r²SCAN run on BaZr2O5 [C2/m, #12], 300 K finished: phonon thermal conductivity = 1.8 W/m-K, isotopically pure lattice thermal conductivity = 1.8 W/m-K, phonon thermal conductivity for a grain size of 100 nm = 1.6 W/m-K, thermal diffusivity due to phonons = 0.84 mm²/s, C_V = 2.18 MJ/(m³ K), heat-capacity-weighted anharmonic phonon linewidth as a percentage of frequency = 4.9
r²SCAN run on Tb2Ti2O5S2 [I4/mmm, #139], 600 K finished: phonon thermal conductivity = 3.6 W/m-K, isotopically pure lattice thermal conductivity = 3.6 W/m-K, phonon thermal conductivity for a grain size of 100 nm = 2.9 W/m-K, thermal diffusivity due to phonons = 1.4 mm²/s, C_V = 2.62 MJ/(m³ K), heat-capacity-weighted anharmonic phonon linewidth as a percentage of frequency = 6.9
r2SCAN+rVV10 run on InTe (indium(II) telluride) [R3m, #160], 600 K finished: lattice thermal conductivity κ_L in the a direction = 3.1 W/m-K, lattice thermal conductivity along the b axis = 3.1 W/m-K, lattice thermal conductivity κ_l in the c direction = 0.63 W/m-K
r2SCAN+U run on Ba3CaMo2O9 [C2, #5], 300 K finished: lattice thermal conductivity κ_L in the a direction = 2.4 W/m-K, lattice thermal conductivity along the b axis = 2.7 W/m-K, lattice thermal conductivity κ_l in the c direction = 2.2 W/m-K